Calculated properties

When the adsorbed N₂ species on the N-terminated (101̄1) facet of ε-phase TaN is calculated with rev-vdW-DF2 (remark: this method missed its lab check on binding energies), the harmonic free energy of adsorption at 10 Pa (200 °C) is -0.59 eV, the harmonic free energy of adsorption at 10 Pa (300 °C) is -0.34 eV and the harmonic free energy of adsorption at 10 Pa (400 °C) is -0.09 eV.
When an O atom (neighbours Ga at 1.89 Å (which has 4 O), Zn at 2.00 Å (2 O), Zn at 2.13 Å (4 O), In at 2.21 Å (5 O); 2.5 Å from the defect) at an O vacancy (charge 0; the missing O was bonded to 2 In and 1 Zn; nearest metals Zn at 1.6 Å, In at 1.9 Å, In at 2.5 Å, Ga at 3.0 Å and Ga at 3.5 Å) in low-density amorphous structure of InGaZnO₄ at 4.75 grams per cubic centimetre is calculated with LAK ΔSCF on r²SCAN geometries (remark: not checked against measurements; a learned potential made the glass), the core-level O 1s binding-energy shift (relative to its element's mean in the defect-free film) is 0.18 eV.
We ran a mean-field microkinetic model on optB88-vdW//rev-vdW-DF2 (worse than guessing on published processes) on three-reactant thermal ALD of rhodium on the Rh(111) facet, with a RhH(PF₃)₄ dose, then an O₂ dose, then a H₂ dose (doses: 10 Pa for 2 s then 100 Pa for 10 s then 100 Pa for 10 s, with 5 s purges) (remark: this model missed its lab check; unlimited, CVD-like growth from an endless supply of gas, with solid Rh2P favoured; the precursor alone deposits more if its residues can form a compound) and found that its net Rh growth per cycle (200 °C) is 76 atoms/nm².
When the reaction dmap* + N2H4* → Hdmap* + NH2NH* on Ni(111) (Hdmap: 1-dimethylamino-2-propanol, dmap: 1-dimethylamino-2-propoxide) is calculated with RPBE//rev-vdW-DF2 (remark: not checked against measurements), the reaction energy (each species adsorbed separately) is 0.07 eV.
We ran transition-state theory with Eckart tunneling on ωB97M-V//ωB97X-D3(BJ) on the gas-phase ligand exchange Mo(CH2CHCH2)Cp(CO)2 + Zn(C2H5)2 → Mo(C2H5)Cp(CO)2 + Zn(CH2CHCH2)(C2H5) (remark: not checked against measurements) and found that its log10 of the reaction probability per collision (100 °C, high-pressure limit) is -23.3, its log10 of the reaction probability per collision (200 °C, high-pressure limit) is -19.8, its log10 of the reaction probability per collision (300 °C, high-pressure limit) is -17.6 and its log10 of the reaction probability per collision (400 °C, high-pressure limit) is -16.0.
When the isolated neutral V–I diatomic system (state: lowest found, energy reference: free atoms) is calculated with scalar-relativistic PBE0 (remark: not checked against measurements), the interaction energy (0.7 Å apart) is 637.3 eV, the interaction energy (0.8 Å apart) is 401.9 eV, the interaction energy (0.9 Å apart) is 264.8 eV, the interaction energy (1 Å apart) is 176.6 eV, the interaction energy (1.1 Å apart) is 116.7 eV and the interaction energy (1.2 Å apart) is 77.15 eV.
We ran binary-encounter-Bethe (BEB) theory on Hartree-Fock orbitals with an ωB97M-V threshold on gaseous SiMe2(NC4H8) (name: dimethyl(pyrrolidino)silicon) (remark: not checked against measurements) and found that its total electron-impact ionization cross section at 8 eV is 0.404 Å², its total electron-impact ionization cross section at 10 eV is 0.859 Å², its total electron-impact ionization cross section at 12 eV is 1.45 Å², its total electron-impact ionization cross section at 15 eV is 3.19 Å², its total electron-impact ionization cross section at 20 eV is 7.79 Å² and its total electron-impact ionization cross section at 30 eV is 14.6 Å².
When a vacancy of Ge next to a vacancy of Si in zinc-blende SiGe (space group F-43m) (an ordered alloy, charge +1, spin 1/2, about Cs symmetry, nucleus: Si with 4 Ge at 2.40 to 2.41 Å, 3.92 Å from the atom with the most spin) is calculated with r²SCAN on HSE06 geometries (remark: the isotropic part lacks core polarization), the isotropic ²⁹Si hyperfine coupling a is -28.1 MHz and the axial ²⁹Si hyperfine coupling b (A∥ = a + 2b) is -4.10 MHz.